Calculated properties

| Formula | Symmetry | System | Theory | Remark | Result |
|---|---|---|---|---|---|
| heavily doped AlP (F-43m) with 1.56% substitution of Al by Be ([Be] = 3.8×10²⁰ cm⁻³) | - | periodically doped with neutral impurities, r2SCAN cell parameters from before doping, excluding SOC | LAK on r²SCAN geometries | not checked against measurements | ratio of free-hole concentration to dopant concentration 1 |
| (101) face of α-cristobalite SiO<sub>2</sub> carrying 4.9 NH<sub>2</sub> per nm² | - | etch step (*O)2SiF2 + HCl(g) → (*O)SiClF2 + *OH (HCl breaking the Si-O back bond; once the site has reacted with 1 HF), simulation box with 1.63 nm² in-plane area | transition-state theory on r²SCAN+rVV10 | this method missed its lab check on barriers; a proton is already shared or passed in the adsorbed state; the surface is metastable, as it has a lower form | log10 of the elementary-step rate constant in s⁻¹ from the adsorbed state at T = 25 °C -14.9; log10 of the elementary-step rate constant in s⁻¹ from the adsorbed state at T = 250 °C -3.2; log10 of the elementary-step rate constant in s⁻¹ from the adsorbed state at T = 600 °C 3.0 |
| Cl/Si<sub>0.5</sub>Ge<sub>0.5</sub>(100)-(2×1) at a coverage of one Cl on each dimer atom | - | etch step (*Ge)(*Si)(*SiCl)GeCl + Cl2(g) → (*Ge)(*Si)GeCl2 + *SiCl2 (Cl2 breaking the Ge-Si dimer bond), Ge site, starting neighbours Cl 2.16 Å, Si 2.41 Å, Si 2.47 Å, Ge 2.44 Å, the 2.47 Å bond breaks, 1.22 nm² surface cell | r²SCAN+rVV10 | one random arrangement of the alloy | outward supercell dipole with surface-bound products minus that of the starting surface 0.01 e Å |
| bare (10-10)-oriented GaN surface | - | ordered monolayer of the carboxylic acid C12H22O2 (R-COOH → RCOO* + H*, R = undec-10-enyl, H* on a surface anion), 4.06 molecules/nm², 2 per cell | rev-vdW-DF2 | this kind of calculation missed its lab check; such changes were mostly too negative | work function shift relative to the uncoated surface, from the vacuum potential step in the absence of band bending -0.72 eV |
| ZnGaInO<sub>4</sub> | No. 10 | tungsten substituting for indium complexed with gallium on the zinc site, with an ordered cation distribution, In sublattice site surrounded by 6 O at 2.19 Å on average, net spin moment 1 μB when the charge is +3 and 2 μB when it is +2 | DD-r²SCAN | the pair isn't bound at some charges; the carrier changes its orbital on the way; from an extrapolated curve; such barriers missed their lab check, and real ones can be far lower | classical e⁻ capture barrier (CCD curve crossing, q<sub>initial</sub> = +3) 0.01 eV; classical hole capture barrier at charge +2 from the configuration coordinate diagram 0.89 eV |
| thermal ALD of RuAl on Al/Ru-terminated RuAl(110) from Ru(acac)3, then AlH(CH3)2 | - | doses: 10 Pa for 2 s then 100 Pa for 10 s, with 5 s purges, acac: acetylacetonate | a mean-field microkinetic model on optB88-vdW//rev-vdW-DF2 (worse than guessing on published processes) | this model missed its lab check; the precursor already loosens a ligand as it lands; the model has no sink for the precursor's carbon, so any that stays limits growth; no growth of RuAl, with solid C favoured; that may be false, as this functional puts deposition too far uphill; the co-reactant alone keeps depositing its own metal | net Al GPC at 100 °C 0.22 atoms/nm²; net Ru GPC at 100 °C 0.00 atoms/nm² |
| H<sub>2</sub>O* on Hf/N-terminated HfN(100) | - | - | RPBE//rev-vdW-DF2 | the same calculation in rev-vdW-DF2 missed its lab check | adsorption energy, with more negative values meaning stronger binding -0.36 eV |
| m-ZrO<sub>2</sub> | - | strontium substituting for zirconium, charge -1, spin 1/2, about C1 symmetry, nucleus: Zr with 7 O at 2.05 to 2.26 Å, 6.83 Å from the atom with the most spin | r²SCAN on HSE06 geometries | this charge is never the stable one; the isotropic part lacks core polarization; in a test radical the isotropic part was over 25% off the all-electron value | b(⁹¹Zr) (axial hf coupling, A∥ = a + 2b) -0.34 MHz |